When Sn$_{3}$Pd$_{5}$Sr (Pnma, #62) is calculated with PBEsol, the bulk modulus is 112 GPa.
We ran r2SCAN on C$_{6}$H$_{5}$N$_{3}$ (203) (P2$_{1}$/m, #11) and found that its surface formation energy is 0.04 J/m².
When BiAg$_{3}$Te$_{4}$ (P$\bar{1}$, #2) is calculated with r2SCAN+rVV10, the crystallographic density D$_{x}$ is 7.93 g/cc, the decomposition energy ΔE$_{d}$ (compound minus competing phases) is 36 meV per atom and the energy of cohesion is 2.85 eV per atom.
We ran r2SCAN on Li8Ta7MoO24 (Cm) (remark: the magnetic order is undecided) and found that its magnetic moment is 0.03 Bohr magnetons per atom.
When Ta$_{8}$Y$_{7}$LaSr$_{16}$O$_{48}$ (I4/m, #87) is calculated with r2SCAN, the crystallographic density D$_{x}$ is 6.37 g/cc, the decomposition energy ΔE$_{d}$ (compound minus competing phases) is 22 meV per atom and the energy of cohesion is 6.69 eV per atom.
When LaC$_{2}$IO$_{6}$ (110) (C2/c, #15) is calculated with r2SCAN+rVV10, the surface formation energy is 0.26 J/m².
When SnMg$_{2}$Gd (I4/mmm, #139) is calculated with r2SCAN, the bulk modulus is 48 GPa.
When Ni$_{6}$Y$_{3}$Ge$_{2}$ (Im$\bar{3}$m, #229) is calculated with r2SCAN, at 300 K with vibrations, the mean atomic volume at T = 300 K (r²SCAN, lattice vibrations included) is 15.75 A^3/atom.
When Ga$_{2}$InSb$_{3}$ (Cc, #9) is calculated with the study of doping limits (r2SCAN+rVV10, against HSE06's band edges), the n-type doping limit (E$_{CBM}$ − E$_{F}$) is -0.34 eV and the p-type doping limit above the VBM is -0.83 eV.
When BiScCa (P4/nmm, #129) is calculated with r2SCAN+rVV10, the crystallographic density D$_{x}$ is 5.74 g/cc, the decomposition energy ΔE$_{d}$ (compound minus competing phases) is 38 meV per atom, the energy of cohesion is 3.79 eV per atom and the density of states at the Fermi level is 0.69 per eV per atom.
When a Ta$_\text{Sn}$ center in SnGa$_{2}$CdAs$_{4}$ (I$\bar{4}$2m, #121) is calculated with the study of a defect in HSE06 (with r2SCAN+rVV10's lattice and size correction), the depth of the defect donor level from the conduction band edge (HSE06 hybrid functional) is 0.19 eV and the min(E$_{T}$ − E$_{V}$, E$_{C}$ − E$_{T}$) for the deepest defect level in HSE06 is 0.19 eV.
We ran r2SCAN on a B$_\text{i}$ center in B2 ZnRh and found that its binding energy for single-B insertion is -0.17 eV, its relaxation volume of one B interstitial is 10.7 Å³ and its ΔM$_{tot}$ of the cell on adding one B atom is 0.00 μ_B.
We ran r2SCAN+rVV10 on AuZn$_{3}$Cd$_{8}$Te$_{12}$ (P1, #1) and found that its bulk modulus is 46 GPa.
When the (111) surface of Zr3As (P42/n) is calculated with r2SCAN+rVV10, the surface formation energy is 1.98 J/m².
We ran HSE06 on Ga$_{4}$CdSb$_{4}$S (I$\bar{4}$, #82) and found that its computed minimum vertical gap between the valence and conduction bands is 0.65 eV and its computed band gap including spin-orbit coupling is 0.47 eV.
We ran r2SCAN+rVV10 on Zr$_{2}$Mg (10$\bar{1}$4) (R$\bar{3}$m, #166) and found that its surface formation energy is 1.61 J/m².
When Sr23YbZr4O32 (Cmmm) is calculated with r2SCAN, the mean atomic volume is 17.3 A^3/atom.
When Ag$_{3}$Pd (I4/mmm, #139) is calculated with r2SCAN, the shear modulus is 35 GPa and the tensile modulus is 96 GPa.
We ran PBEsol on Ir$_{17}$TcMg$_{36}$ (P4/mmm, #123) and found that its magnetic moment is 0.00 Bohr magnetons per atom.
When Sc5PSe4 (I4/m) is calculated with r2SCAN+rVV10, the magnetic moment is 0.00 Bohr magnetons per atom.
We ran PBE0 on RhPb$_{7}$Li$_{8}$K$_{8}$F$_{48}$ (C2, #5) (remark: the magnetic order is undecided) and found that its highest magnetic moment on any atom is 0.62 μ_B and its volume magnetization μ$_{0M}$ is 0.01 T.
When BiLa$_{2}$Te (I4$_{1}$/amd, #141) is calculated with PBEsol, the ΔE$_{f}$ is -1.35 eV per atom.
When Sc$_{2}$PTe (10$\bar{1}$4) (R$\bar{3}$m, #166) is calculated with r2SCAN, the workfunction is 3.55 eV.
When chalcopyrite CdSiAs$_{2}$ (I$\bar{4}$2d, #122) is calculated with PBEsol, the magnetic moment is 0.00 Bohr magnetons per atom.